First-principles data

- complex of added H and an O dangling bond (two Hf nearest neighbors) in the vicinity of the a-HfO$_{2}$/single-layer WS$_{2}$ interface, within non-crystalline HfO$_{2}$, 1.2 Å from interface no. 2: r2SCAN+rVV10 (remark: one site in one model; a lower structure may be missing; not checked against measurements) binding energy (positive if bound) relative to interstitial H 5.6 Å into the amorphous HfO2 (Fermi level at the VBM of monolayer WS2) 0.38 eV, binding energy (positive if bound) relative to interstitial H 5.6 Å into the amorphous HfO2 (Fermi level at mid-gap of monolayer WS2) 0.38 eV, binding energy (positive if bound) relative to interstitial H 5.6 Å into the amorphous HfO2 (Fermi level at the CBM of monolayer WS2) 0.38 eV